Computed values

Compound  System  Method  Remark  Standard electrode potential vs SHE [V]
aqueous reduction reaction [Cu(NH<sub>3</sub>)<sub>2</sub>(H<sub>2</sub>O)<sub>4</sub>]³⁺ + e⁻ ⟶ [Cu(NH<sub>3</sub>)<sub>2</sub>(H<sub>2</sub>O)<sub>4</sub>]²⁺  -  PBE0-D3(BJ)/SMD//B3LYP-D4 with no outer waters and a literature proton hydration energy  the same calculation in ωB97M-V/SMD missed its lab check; the method's mean absolute error on like measurements is 0.38 V  2.98
the aqueous half-reaction [Cu(HO2)(H2O2)(O2)(H2O)] + e⁻ ⇌ [Cu(HO2)3(H2O)]⁻  ligand, in any protonation state: peroxide  ωB97M-V/SMD//B3LYP-D4 with no outer waters and a literature proton hydration energy  this method missed its lab check; the method's mean absolute error on like measurements is 0.49 V; a ligand is largely a radical, so the oxidation state is only formal  0.64
aqueous half-reaction [Ir(NH3)2(H2O)4]⁴⁺ + e⁻ ⇌ [Ir(NH3)2(H2O)4]³⁺  -  PBE0-D3(BJ)/SMD//B3LYP-D4 with 12 explicit outer waters  the method's mean absolute error on like measurements is 0.19 V; a species often fell apart among outer waters  1.89
aqueous half-reaction [Ce(C6H5O7)(H2O)5]⁺ + H2O + e⁻ ⇌ [Ce(C6H5O7)(H2O)6]  ligand, in any protonation state: citrate  r²SCAN-D4/SMD//B3LYP-D4 with 12 explicit outer waters  the method's mean absolute error on like measurements is 0.30 V; Ce's f orbital was held fixed, which can move it by several kJ/mol  0.40
electrode reaction [Cu(C<sub>3</sub>H<sub>4</sub>N<sub>2</sub>)<sub>3</sub>(H<sub>2</sub>O)<sub>2</sub>]²⁺ + e⁻ = [Cu(C<sub>3</sub>H<sub>4</sub>N<sub>2</sub>)<sub>3</sub>]⁺ + 2 H<sub>2</sub>O in aqueous solution  ligand, in any protonation state: imidazole  ωB97M-V/SMD//B3LYP-D4 with no outer waters and a literature proton hydration energy  this method missed its lab check; the method's mean absolute error on like measurements is 0.49 V  0.50
the aqueous half-reaction [TiOCl(H2O)4]⁺ + H⁺ + e⁻ ⇌ [TiCl(OH)(H2O)4]⁺  -  ωB97M-V/C-PCM//B3LYP-D4 with no outer waters  the same calculation in ωB97M-V/SMD missed its lab check  0.40
cathodic half-reaction [Sn(C<sub>6</sub>H<sub>5</sub>O<sub>7</sub>)(OH)<sub>3</sub>]²⁻ + 2 H⁺ + 2 e⁻ → [Sn(C<sub>6</sub>H<sub>4</sub>O<sub>7</sub>)(H<sub>2</sub>O)]²⁻ + 2 H<sub>2</sub>O in aqueous medium  ligand, in any protonation state: citrate  LC-ωPBE-D3(BJ)/SMD//B3LYP-D4 with no outer waters  the same calculation in ωB97M-V/SMD missed its lab check; the method's mean absolute error on like measurements is 0.44 V  0.02
electrode reaction [VCl<sub>5</sub>(H<sub>2</sub>O)](aq) + e⁻ → [VCl<sub>5</sub>(H<sub>2</sub>O)]⁻(aq)  -  ωB97M-V/C-PCM//B3LYP-D4 with no outer waters and a literature proton hydration energy  the same calculation in ωB97M-V/SMD missed its lab check  3.04
electrode reaction [CrF<sub>3</sub>(H<sub>2</sub>O)<sub>3</sub>] + e⁻ = [CrF<sub>3</sub>(H<sub>2</sub>O)<sub>2</sub>]⁻ + H<sub>2</sub>O in aqueous solution  -  PBE0-D3(BJ)/SMD//B3LYP-D4 with no outer waters and a literature proton hydration energy  the same calculation in ωB97M-V/SMD missed its lab check; the method's mean absolute error on like measurements is 0.38 V; a structure keeps a stray imaginary mode  -0.82
reduction of aqueous [TiOCl<sub>2</sub>(H<sub>2</sub>O)<sub>3</sub>] by one electron and one H⁺ to give [TiCl<sub>2</sub>(OH)(H<sub>2</sub>O)<sub>3</sub>]  -  ωB97M-V/SMD//B3LYP-D4 with no outer waters  this method missed its lab check; the method's mean absolute error on like measurements is 0.49 V; a structure keeps a stray imaginary mode  0.28
the aqueous half-reaction [Ni(NH3)6]³⁺ + e⁻ ⇌ [Ni(NH3)6]²⁺  -  r²SCAN-D4/SMD//B3LYP-D4 with no outer waters and a literature proton hydration energy  the same calculation in ωB97M-V/SMD missed its lab check; the method's mean absolute error on like measurements is 0.26 V  1.08
electrode reaction [Cu(NH<sub>2</sub>OH)<sub>3</sub>(H<sub>2</sub>O)<sub>3</sub>]²⁺ + e⁻ = [Cu(NH<sub>2</sub>OH)<sub>3</sub>]⁺ + 3 H<sub>2</sub>O in aqueous solution  ligand, in any protonation state: hydroxylamine  ωB97M-V/SMD//B3LYP-D4 with 12 explicit outer waters  the method's mean absolute error on like measurements is 0.19 V; a species may have a lower form  0.06
single-electron reduction of the [TiOCl<sub>2</sub>(OH)(H<sub>2</sub>O)<sub>2</sub>]⁻ anion to the [TiCl<sub>2</sub>(OH)<sub>3</sub>(H<sub>2</sub>O)]²⁻ dianion in aqueous solution  -  PBE0-D3(BJ)/SMD//B3LYP-D4 with 12 explicit outer waters  the method's mean absolute error on like measurements is 0.19 V  -0.62
combined e⁻ and H⁺ addition to [MoOCl<sub>2</sub>(OH)<sub>3</sub>]²⁻ forming [MoCl<sub>2</sub>(OH)<sub>4</sub>]²⁻ in aqueous solution  -  ωB97M-V/SMD//B3LYP-D4 with 12 explicit outer waters  the method's mean absolute error on like measurements is 0.19 V  0.02
the aqueous half-reaction [GeCl(OH)3] + 2 e⁻ ⇌ [GeOCl(OH)]²⁻ + H2O  -  DLPNO-CCSD(T)/CBS//B3LYP-D4 plus ωB97M-V/SMD solvation with no outer waters and a literature proton hydration energy  the same calculation in ωB97M-V/SMD missed its lab check; the method's mean absolute error on like measurements is 0.29 V  -1.00
electrode reaction [WO<sub>2</sub>Cl<sub>2</sub>(OH)(H<sub>2</sub>O)]⁻ + H⁺ + e⁻ ⇄ [WOCl<sub>2</sub>(OH)<sub>2</sub>(H<sub>2</sub>O)]⁻ (aqueous)  -  LC-ωPBE-D3(BJ)/SMD//B3LYP-D4 with no outer waters  the same calculation in ωB97M-V/SMD missed its lab check; the method's mean absolute error on like measurements is 0.44 V  -0.01
aqueous reduction [GeF<sub>2</sub>(OH)<sub>2</sub>(H<sub>2</sub>O)<sub>2</sub>] + 2 H⁺ + 2 e⁻ → [GeF<sub>2</sub>(H<sub>2</sub>O)] + 3 H<sub>2</sub>O  -  LC-ωPBE-D3(BJ)/SMD//B3LYP-D4 with no outer waters  the same calculation in ωB97M-V/SMD missed its lab check; the method's mean absolute error on like measurements is 0.44 V  -0.02
the aqueous half-reaction [Cu(C6H6NO6)(H2O)2]⁻ + e⁻ ⇌ [Cu(C6H6NO6)(H2O)]²⁻ + H2O  ligand, in any protonation state: nitrilotriacetate  PBE0-D3(BJ)/SMD//B3LYP-D4 with no outer waters and a literature proton hydration energy  the same calculation in ωB97M-V/SMD missed its lab check; the method's mean absolute error on like measurements is 0.38 V  -0.51
aqueous half-reaction [Ru(NH3)2(H2O)4]⁴⁺ + e⁻ ⇌ [Ru(NH3)2(H2O)4]³⁺  -  LC-ωPBE-D3(BJ)/SMD//B3LYP-D4 with no outer waters and a literature proton hydration energy  the same calculation in ωB97M-V/SMD missed its lab check; the method's mean absolute error on like measurements is 0.44 V  2.78
half-cell reaction [GeCl<sub>3</sub>(OH)<sub>2</sub>]⁻ + 2 H⁺ + 2 e⁻ ⇌ [GeCl<sub>3</sub>]⁻ + 2 H<sub>2</sub>O (aqueous)  -  ωB97M-V/SMD//B3LYP-D4 with 12 explicit outer waters  the method's mean absolute error on like measurements is 0.19 V  -0.01
aqueous half-reaction [WO2Cl2(OH)2]²⁻ + e⁻ ⇌ [WO3Cl2]³⁻ + H2O  -  PBE0-D3(BJ)/SMD//B3LYP-D4 with no outer waters and a literature proton hydration energy  the same calculation in ωB97M-V/SMD missed its lab check; the method's mean absolute error on like measurements is 0.38 V  -2.46
the aqueous half-reaction [Ni(NH3)3(H2O)3]³⁺ + e⁻ ⇌ [Ni(NH3)3(H2O)3]²⁺  -  PBE0-D3(BJ)/SMD//B3LYP-D4 with 12 explicit outer waters  the method's mean absolute error on like measurements is 0.19 V  2.10
aqueous reduction reaction [V(NH<sub>3</sub>)(H<sub>2</sub>O)<sub>5</sub>]³⁺ + e⁻ ⟶ [V(NH<sub>3</sub>)(H<sub>2</sub>O)<sub>5</sub>]²⁺  -  PBE0-D3(BJ)/SMD//B3LYP-D4 with no outer waters and a literature proton hydration energy  the same calculation in ωB97M-V/SMD missed its lab check; the method's mean absolute error on like measurements is 0.38 V  0.47
the aqueous half-reaction [GeF2(OH)3]⁻ + 2 H⁺ + 2 e⁻ ⇌ [GeF2(OH)]⁻ + 2 H2O  -  ωB97M-V/C-PCM//B3LYP-D4 with no outer waters  the same calculation in ωB97M-V/SMD missed its lab check  -0.16